Crystal	Space group	System	Functional	Remark	Surface energy [J/m²]
ZrSiC2	Pmc21	(010) surface, 6.2 Å film	PBE	-	1.82
Ir-Ni-Cu compound IrNi2Cu	#47	(110)-oriented surface, 8.4 Å film	PBE	doubtful: it includes the strain energy of another functional's geometry	1.84